Crystal  Case  Method  Remark  Average Bader charge of Zr [e]  Average Bader charge of O [e]
tetragonal polymorph of ZrO₂ (P42/nmc)  pinned to the (001) surface mesh of the polar phase at +2% biaxial strain, own lowest-energy film orientation  r2SCAN+rVV10  the tetragonal cell is distorted, and is tetragonal only on average  2.68  -1.34